With ωB97X-D3(BJ), we obtain for the gas-phase ligand exchange Cu(P(CH3)3)(acac) + Si2H6 → CuH(P(CH3)3) + CH3C(O)CHC(CH3)OSiH2SiH3 (acac: acetylacetonate) a new Cu–H bond length in the first product of 1.54 angstrom, a Mayer bond order between the newly bonded Cu and H atoms in the first product of 0.95, a partial atomic charge (Hirshfeld) on Cu in product 1 of 0.06 e, a r(Si–O) for the bond formed in the second product of 1.70 angstrom, a second-product Mayer bond order for the newly created Si–O bond of 1.09 and a q_Hirshfeld(Si) at the reaction site in the second product of 0.28 e.
Calculations on the reaction S-S + NH3 → S-NH2 + H-S of one molecule with one S-S bond in amorphous-phase GeS2 (at one 2.05 Å bond picked for a low transition state and for a low product, with the attacked S bonded to 1 S and 1 Ge, and the leaving S to 1 S and 1 Ge at an angle of 104° to the bond) with r2SCAN+rVV10 (remark: a learned potential made the glass; other bonds change too) yield a ΔE_ZPE (free gas + empty glass → pre-reactive complex) of 0.13 eV, a zero-point energy (ZPE) contribution to the transition state energy, referenced to the isolated molecule and the empty glass of 0.02 eV and a zero-point energy correction to the reaction energy (relative to the free gas and the empty glass) of 0.03 eV.
With DFT (r2SCAN), we obtain for a Ti dopant on a Mg site complexed with a B dopant on a Mg site in rocksalt magnesium monoxide (in its lowest form at each charge) (remark: the supercell may bias an open shell's anisotropy; not checked against measurements) a lower bound over defect orientations of the formation energy change per unit tensile biaxial strain in the (001) plane, charge +2, Fermi level at VBM of -104 meV/%, a maximum dE_f/dε over defect orientations for biaxial tensile strain in the (001) plane, q = +2, EF at the VBM of -60 meV/%, a dE_f/dε for uniaxial stress ∥ [110] (ε > 0 in tension, q = +2, EF = E_VBM, min. over orientations) of -72 meV/% and a max. dE_f/dε over orientations (uniaxial stress ∥ [110], tensile ε > 0, q = +2, EF = E_VBM) of -9 meV/%.
With LAK ΔSCF on r2SCAN geometries, we obtain for an In atom (neighbours O at 2.10, 2.12, 2.14, 2.22, 2.24 and 2.32 Å; nearest metal In at 3.07 Å; 2.73 Å from the defect) at interstitial H (charge +1; as a hydroxyl; nearest metals Zn at 2.4 Å, Ga at 2.4 Å, In at 2.6 Å, In at 2.6 Å and In at 2.7 Å) in amorphous In-Ga-Zn oxide (In:Ga:Zn = 1:2:1) (remark: not checked against measurements; a learned potential made the glass; without the cell's charged background, about 0.2 eV higher per unit of positive charge) an indium 3d core-level binding energy minus its mean value in the film without defects of 0.14 eV.
With HSE06 ΔSCF on r2SCAN geometries, we obtain for the nearest metal to an H on metal at an O vacancy holding one H (charge -1; with two electrons trapped on metals) in amorphous oxide with a metal composition of In:Ga:Zn = 3:2:1 (remark: not checked against measurements; a learned potential made the glass; without the cell's charged background, about 0.2 eV higher per unit of positive charge; most sites may ionize in a larger cell; some sites include a lasting rearrangement of the glass; most sites are probably less stable than at charge +1) a Zn 2p core-level binding energy shift relative to the Zn average in the defect-free film (maximum over 4 sites where the atom is Zn) of 0.42 eV.
Calculations on the Ge_2Si≡Ge• defect near the interface of SiO2 on unstrained Si0.25Ge0.75(001) (0.5 Å into the Si0.25Ge0.75 from interface 2, total charge 0, reaction: Ge• + NH3 → Ge-NH2 + H) with DFT (r2SCAN) (remark: one path at one site in one model; the bonds that change differ from those named; the released atom ends up bonded, not free; not checked against measurements) yield a ΔETS vs. DB⁰ + NH3(g) of 0.85 eV and a final-state energy, EFS, with the bare neutral dangling bond and NH3 in the gas phase as the energy zero of 0.44 eV.
With DD-r2SCAN, we obtain for As on Si's site next to B on C's site in 4H-SiC in P63mc (on the quasi-cubic site of C and the quasi-cubic site of Si, net spin 1 μB at charge +1 and 0 μB at charge 0) (remark: such values missed their lab check) an emission linewidth at 0 K for electron capture by the +1 charge state of 0.42 eV.
Calculations on a Sn dopant on a Hf site complexed with a S dopant on an O site in baddeleyite-type hafnium(IV) oxide (charge -1, spin 1/2, on the O site with 3 Hf at a mean 2.08 Å, about C1 symmetry, nucleus: S with 1 Sn at 2.38 Å, 3 Hf at 2.39 to 3.06 Å and 1 O at 2.69 Å, part of the defect, 2.38 Å from the atom with the most spin) with r2SCAN on HSE06 geometries (remark: this charge is never the stable one) yield a ³³S quadrupolar coupling constant CQ of -8.44 MHz and a spin-up minus spin-down electron count in the atom's Voronoi cell of 0.149 electrons.
Calculations on the ligand transfer F* + GeCl4 → Cl* + GeFCl3, which hands Cl to a top Ga atom (originally bonded to 5 F) on (01-12) GaF3 at the fivefold site (2.01 nm² cell) with r2SCAN+rVV10 (remark: not checked against measurements) yield an energy of the most strongly bound state found relative to the separated reactants of -1.41 eV.
Calculations on a freestanding anatase-phase (I41/amd) TiO2 nanosheet with (101) faces and 6 cation layers (2×1 cell, bare, doped with 1 Hf for Ti per 39 Å² cell, dopants in the second cation layer) with one-shot HSE06 on r2SCAN+rVV10 orbitals and geometries (remark: not checked against measurements; one-shot gaps come out too wide in this compound; the k-mesh can miss a band edge) yield an electron affinity (EA) at the face closest to the dopants of 4.31 eV, a depth of the conduction band minimum below the vacuum level of the far face of 4.22 eV and a theoretical bandgap (counting any surface states) of 4.16 eV.
Calculations on CH3C(C)NC_ad on the CoAl(110) facet terminated by both Al and Co and already bearing I adatoms at an areal density of 2.2 nm⁻² (0.91 nm² cell) with r2SCAN+rVV10//rev-vdW-DF2 (remark: the same calculation in rev-vdW-DF2 missed its lab check on clean surfaces; the energy of spin polarization is rev-vdW-DF2's; the slab's lower magnetic state isn't used) yield a ΔE_form with CH4, NH3 and H2 gases as the energy reference of 5.06 eV.
With RPBE//rev-vdW-DF2, we obtain for the reaction N2H4* + Cl* → NH2NH* + HCl* on Mo(321) precovered with 7.2 Cl per nm² (1.11 nm² cell) (remark: the barrier may be too high, as the path starts above the reactants' lowest state) an activation barrier from reactants adsorbed at infinite separation of 1.65 eV and a reverse activation energy relative to the separately adsorbed products of 0.37 eV.